{"formula": "orthorhombic SnCdSBr2", "sg": "Cmcm", "xc": "r2SCAN+rVV10", "volume per atom [Å³ per atom]": 27}
{"formula": "Eu2IrCu3", "sg": "R-3m", "xc": "r²SCAN", "modulus of rigidity (G) [GPa]": 36, "tensile modulus [GPa]": 96}
{"formula": "hexagonal SbCl5", "sg": "P63/mmc", "xc": "rev-vdW-DF2", "net magnetization [μB per atom]": 0.0}
{"formula": "Y2Mn2Fe15", "sg": "R-3m", "xc": "r²SCAN", "net magnetization [μB per atom]": 2.4}
{"formula": "trigonal Eu2SF2", "sg": "P-3m1", "xc": "r²SCAN", "calculated density [g/cm3]": 6.22, "decomposition energy (negative if stable) [meV per atom]": 19, "atomisation energy per atom [eV atom⁻¹]": 5.23}
{"formula": "tetragonal Pd2FeMn", "sg": "I4/mmm", "xc": "r²SCAN", "incompressibility [GPa]": 156}
{"formula": "hexagonal CoWB", "sg": "P-62m", "xc": "r2SCAN+rVV10", "formation energy from the elements [eV atom⁻¹]": -0.3}
{"formula": "hexagonal SnZnSr", "sg": "P63/mmc", "xc": "r²SCAN", "volume per atom [Å³ per atom]": 28}
{"formula": "cubic perovskite MnRbCl3", "xc": "r²SCAN", "maximum local magnetic moment [μ_B]": 4.39, "magnetisation μ0M [T]": 0.00, "energy advantage of parallel spin alignment over the best alternative arrangement [meV per magnetic atom]": -68, "measured": "MnRbCl3 (phase not stated): ordered moment 4.2 μB (for Mn, 4.2 K, from (102) magnetic line, neutron diffraction)"}
{"formula": "cubic BeAc2SiO6", "sg": "Fm-3m", "xc": "r²SCAN", "net magnetization [μB per atom]": 0.0}
{"formula": "triclinic Ni3O6H2", "sg": "P-1", "xc": "r2SCAN+rVV10", "volume per atom [Å³ per atom]": 9}
{"formula": "Th3P4-type Th3As4", "xc": "r2SCAN+U", "formation energy from the elements [eV atom⁻¹]": -1.6}
{"formula": "orthorhombic LiNaCl2", "sg": "Pna21", "xc": "r²SCAN", "calculated Eg [eV]": 5.8}
{"formula": "rhombohedral CdYCsTe3", "sg": "R3m", "xc": "r²SCAN", "calculated density [g/cm3]": 5.16, "decomposition energy (negative if stable) [meV per atom]": 38, "atomisation energy per atom [eV atom⁻¹]": 3.40}
{"formula": "tetragonal CoK5O2S", "sg": "P4/mmm", "xc": "a test of r2SCAN+rVV10's magnetic order (no splitting calculated)", "mean altermagnetic spin-splitting energy calculated with the HSE06 hybrid functional [eV]": 0.000}
{"formula": "hexagonal CdRbSb", "sg": "P-6m2", "xc": "Slack's formula on r2SCAN+rVV10's elastic constants", "κL (Slack, 300 K) [W m-1 K-1]": 4.5}